Computed values

Crystal & System & Functional & Remark & Quadrupole coupling eQVzz/h of ⁵⁵Mn [MHz] \\
\hline
zinc-blende silicon carbide & manganese substitutional on silicon, 3C polytype, charge -2, spin 5/2, about Td symmetry, nucleus: Mn with 4 C at 2.06 Å, part of the defect and with the most spin & HSE06 hybrid DFT & not checked against measurements & 0.00 \\